Calculated properties

LaZn2GaGe [P4/nmm], v_{Ge}^{0} center, calculated in a cell of 40 atoms by BLYP -> D(E) averaged from about 0.4 eV below to about 0.4 eV above EF 0.292 states/eV per atom
Ta7Mo [P4/mmm], Hf substituting for Mo, 1 in 4 by r²SCAN+SOC -> D(E) averaged from about 0.4 eV below to about 0.4 eV above EF 1.195 states/eV per atom
Sc6CuTe2 [P-62m], S_{Te} center, 1 in every 6 substituted by r²SCAN+SOC -> D(E) averaged from about 0.4 eV below to about 0.4 eV above EF 1.006 states/eV per atom
Sc4CNO2 [I4/mmm] by optB88-vdW -> D(E) averaged from about 0.4 eV below to about 0.4 eV above EF 0.209 states/eV per atom
MnFeAl2 [Cmcm], v_{Mn}^{0} center, calculated in a cell of 32 atoms by PBEsol -> D(E) averaged from about 0.4 eV below to about 0.4 eV above EF 0.857 states/eV per atom, electron spin polarization in an energy window around EF -57.01 %, maximum spin magnetic moment on a single atom 2.721 μ_B
La2Au4GaSi3 [P-4m2], Ge_{Si} center (4-fold site), 1 in every 12 substituted by r2SCAN -> D(E) averaged from about 0.4 eV below to about 0.4 eV above EF 0.341 states/eV per atom
HfZrCu2Sn4 [P4mm], Cu_{i}^{0} center, calculated in a cell of 32 atoms by r²SCAN+D3(BJ) -> D(E) averaged from about 0.4 eV below to about 0.4 eV above EF 0.357 states/eV per atom
Y3CuZnAg [I4/mmm] by WC -> D(E) averaged from about 0.4 eV below to about 0.4 eV above EF 0.872 states/eV per atom
MgLaPd2Ga [I-4m2], Pb substituting for Ga, 1 in 5 by r²SCAN+rVV10 -> D(E) averaged from about 0.4 eV below to about 0.4 eV above EF 0.565 states/eV per atom
Nb5Ge2Sb [I4/mcm], H_{i}^{0} center, calculated in a cell of 32 atoms by r2SCAN -> D(E) averaged from about 0.4 eV below to about 0.4 eV above EF 0.534 states/eV per atom
MnN [I4/mmm] by PBEsol -> D(E) averaged from about 0.4 eV below to about 0.4 eV above EF 0.543 states/eV per atom, maximum spin magnetic moment on a single atom 2.761 μ_B; vs experimental value: MnN (θ, tetragonally distorted rocksalt, I4/mmm): ordered moment = 3.3 μB (for Mn, 298 K, neutron powder diffraction)
Ti3MnRh2 [P4/mmm], v_{Mn}^{0} center, calculated in a cell of 24 atoms by r²SCAN+rVV10 -> D(E) averaged from about 0.4 eV below to about 0.4 eV above EF 0.698 states/eV per atom
VCoPt2 [P4/mmm], Fe_{Co} center, 1 in every 8 substituted by PBEsol (remark: doubtful) -> D(E) averaged from about 0.4 eV below to about 0.4 eV above EF 0.990 states/eV per atom, electron spin polarization in an energy window around EF -63.01 %, total spin moment per cell 0.349 μ_B, maximum spin magnetic moment on a single atom 2.066 μ_B
Zr3O [P6322], Pd substituting for Zr, 1 in 18 by TM -> D(E) averaged from about 0.4 eV below to about 0.4 eV above EF 0.688 states/eV per atom
RuCu3Al8 [Pm-3m] by r2SCAN -> D(E) averaged from about 0.4 eV below to about 0.4 eV above EF 0.367 states/eV per atom
YbIr2 [Fd-3m] by LAK -> D(E) averaged from about 0.4 eV below to about 0.4 eV above EF 0.780 states/eV per atom